formula	space group	system	experiment	functional	result
rock-salt sodium hydride	-	-	a = 4.88 Å (rock salt, X-ray diffraction), density 1.4 g/cm³ (rock-salt)	DFT (r2SCAN)	cell parameter a 4.782 Å; D_calc 1.458 g/cm3; mean nearest-neighbour distance 2.391 Å; shortest nearest-neighbor distance 2.391 Å
CoTiO3	R-3	-	a = 5.066, c = 13.918 Å (ilmenite type, 298 K, X-ray diffraction), density 5 g/cm³	DFT (PBEsol)	cell parameter a 4.989 Å; cell parameter along the c axis 13.80 Å; D_calc 5.185 g/cm3; mean nearest-neighbour distance 1.904 Å; shortest nearest-neighbor distance 1.876 Å
Mg₂LaAs₂	P3̄m1, No. 164	-	-	DFT (r2SCAN)	cell parameter a 4.374 Å; cell parameter along the c axis 7.277 Å
Tl2TeCl2Br4	C2/m	In substituting for Tl, 1 in 8	-	DFT (r2SCAN)	cell parameter a 12.60 Å; cell parameter along the b axis 7.538 Å; cell parameter along the c axis 7.679 Å; mean dopant-site bond length (CN = 11) 3.685 Å; relative change in volume per atom 0.044 %
Pb₃O₄ (red lead)	Pbam, No. 55	Te substitutional on Pb (site 1 of 2), 16.7% Te	-	hybrid DFT (HSE06)	cell parameter a 7.147 Å; cell parameter along the b axis 9.954 Å; cell parameter along the c axis 3.555 Å; mean dopant-site bond length (CN = 6) 2.281 Å; relative change in volume per atom 3.453 %
Ba₃Mg₂Al₇	C2/m, No. 12	-	-	DFT (r2SCAN)	cell parameter a 10.42 Å; cell parameter along the b axis 6.016 Å; cell parameter along the c axis 10.11 Å
Ca₃Ir₂Ga	R3̄c, No. 167	Ge substitutional on Ga, 1 in 4	-	DFT (r2SCAN)	cell parameter a 8.407 Å; cell parameter along the c axis 14.49 Å; mean dopant-site bond length (CN = 2) 2.343 Å; relative change in volume per atom 0.145 %
Nb₃SiC	Cmcm, No. 63	B substitutional on C, 1 in 6	-	DFT (r2SCAN)	cell parameter a 3.345 Å; cell parameter along the b axis 10.40 Å; cell parameter along the c axis 8.323 Å; mean dopant-site bond length (CN = 6) 2.243 Å; relative change in volume per atom 0.596 %
HfCu₂	P6/mmm, No. 191	-	-	DFT (r2SCAN)	cell parameter a 4.231 Å; cell parameter along the c axis 2.861 Å; D_calc 11.44 g/cm3; mean nearest-neighbour distance 2.572 Å; shortest nearest-neighbor distance 2.443 Å
HfNbTi₃C₅	I4mm, No. 107	-	-	DFT (r2SCAN)	cell parameter a 3.142 Å; cell parameter along the c axis 22.07 Å
AgSbS2	Pnma	-	-	DFT (r2SCAN)	cell parameter a 6.290 Å; cell parameter along the b axis 3.887 Å; cell parameter along the c axis 15.65 Å
Ca₂Zn₃Ga₄Si	C222, No. 21	Al substitutional on Ga (site 3 of 3), 1 in 12	-	DFT (r2SCAN)	cell parameter a 5.825 Å; cell parameter along the b axis 5.828 Å; cell parameter along the c axis 11.00 Å; mean dopant-site bond length (CN = 5) 2.544 Å; relative change in volume per atom 0.325 %
Ru₃Pt₅	P4/mmm, No. 123	Ag substitutional on Ru (site 2 of 2), 16.7% Ag	-	DFT (r2SCAN)	cell parameter a 2.740 Å; cell parameter along the c axis 15.77 Å; mean dopant-site bond length (CN = 12) 2.776 Å; relative change in volume per atom 1.384 %
Hf₃AuCu₂Zn₃	P31m, No. 157	Ta substitutional on Hf, 1 in 9	-	DFT (r2SCAN)	cell parameter a 6.995 Å; cell parameter along the c axis 3.444 Å; mean dopant-site bond length (CN = 11) 2.799 Å; relative change in volume per atom -1.056 %
HfCoSi	Pnma, No. 62	Al substitutional on Co, 12.5% Al	-	DFT (r2SCAN)	cell parameter a 6.388 Å; cell parameter along the b axis 3.799 Å; cell parameter along the c axis 7.142 Å; mean dopant-site bond length (CN = 4) 2.483 Å; relative change in volume per atom 1.602 %
AgGaTe₂ (silver gallium telluride)	I4̄2d, No. 122	Ti substitutional on Ag, 1 in 8	-	DFT (r2SCAN)	cell parameter a 6.369 Å; cell parameter along the c axis 12.24 Å; mean dopant-site bond length (CN = 4) 2.766 Å; relative change in volume per atom 1.045 %
Hf₂PtGa₂	C2/m, No. 12	Y substitutional on Hf (10-fold site), 1 in 12	-	DFT (r2SCAN)	cell parameter a 10.11 Å; cell parameter along the b axis 4.098 Å; cell parameter along the c axis 9.692 Å; mean dopant-site bond length (CN = 10) 3.049 Å; relative change in volume per atom 1.468 %
Hf₄FeSi	P4/mcc, No. 124	-	-	DFT (r2SCAN)	cell parameter a 6.367 Å; cell parameter along the c axis 5.487 Å; D_calc 11.91 g/cm3; mean nearest-neighbour distance 2.659 Å; shortest nearest-neighbor distance 2.642 Å
In₆As₅Sb	C2, No. 5	Hg substitutional on In (next to 4 As), 1 in 24	-	DFT (PBEsol)	cell parameter a 6.171 Å; cell parameter along the b axis 18.43 Å; cell parameter along the c axis 6.158 Å; mean dopant-site bond length (CN = 4) 2.630 Å; relative change in volume per atom -0.158 %
Ge₂N₂O	Cm, No. 8	Sn substitutional on Ge, 1 in 12	-	hybrid DFT (HSE06)	cell parameter a 5.825 Å; cell parameter along the b axis 9.440 Å; cell parameter along the c axis 5.174 Å; mean dopant-site bond length (CN = 4) 1.981 Å; relative change in volume per atom 2.380 %
zinc-blende InAs	F-43m	W substituting for In, 1 in 16	-	DFT (r2SCAN)	cell parameter a 6.093 Å; mean dopant-site bond length (CN = 4) 2.452 Å; relative change in volume per atom -0.756 %
SrMg₂In₆	Immm, No. 71	-	-	DFT (r2SCAN)	cell parameter a 4.552 Å; cell parameter along the b axis 8.087 Å; cell parameter along the c axis 13.49 Å; D_calc 5.519 g/cm3; mean nearest-neighbour distance 2.951 Å; shortest nearest-neighbor distance 2.853 Å
NbRu3Si2	P4/mmm	Mn substituting for Ru (13-fold site), 1 in 12	-	DFT (r2SCAN)	cell parameter a 2.922 Å; cell parameter along the c axis 9.361 Å; mean dopant-site bond length (CN = 13) 2.702 Å; relative change in volume per atom -0.868 %
MgTi₄InN₂	P6̄m2, No. 187	-	-	DFT (r2SCAN)	cell parameter a 3.073 Å; cell parameter along the c axis 14.19 Å
HfCuZn	P6̄m2, No. 187	-	-	DFT (r2SCAN)	cell parameter a 4.253 Å; cell parameter along the c axis 3.008 Å
CaYIn₆	P4/mmm, No. 123	Sr substitutional on Y, 1 in 4	-	DFT (r2SCAN)	cell parameter a 4.676 Å; cell parameter along the c axis 9.323 Å; mean dopant-site bond length (CN = 12) 3.345 Å; relative change in volume per atom 1.559 %
MgCd3Zn2S6	P31m	-	-	hybrid DFT (HSE06)	cell parameter a 6.973 Å; cell parameter along the c axis 6.593 Å; D_calc 4.095 g/cm3; mean nearest-neighbour distance 2.418 Å; shortest nearest-neighbor distance 2.351 Å
YbCuSb	P6₃/mmc, No. 194	Ag substitutional on Cu, 1 in 8	-	DFT (r2SCAN)	cell parameter a 4.462 Å; cell parameter along the c axis 7.870 Å; mean dopant-site bond length (CN = 3) 2.679 Å; relative change in volume per atom 1.430 %
V₆CrGa	Pm3̄, No. 200	-	-	DFT (r2SCAN)	cell parameter a 4.710 Å; D_calc 6.791 g/cm3; mean nearest-neighbour distance 2.365 Å; average distance between V and its 14 nearest neighbours 2.737 Å
Hf₃NbCN₂	I4mm, No. 107	Ti substitutional on Hf (4-fold site), 1 in 15	-	DFT (r2SCAN)	cell parameter a 4.498 Å; cell parameter along the c axis 9.072 Å; mean dopant-site bond length (CN = 4) 2.204 Å; relative change in volume per atom -0.848 %
scheelite-type barium molybdate	I4₁/a, No. 88	Ce substitutional on Ba, 1 in 4	-	DFT (PBEsol)	cell parameter a 5.493 Å; cell parameter along the c axis 12.24 Å; mean dopant-site bond length (CN = 8) 2.512 Å; relative change in volume per atom -5.934 %
Rb3NbSe3Te	R3m	-	-	hybrid DFT (HSE06)	cell parameter a 11.41 Å; cell parameter along the c axis 8.222 Å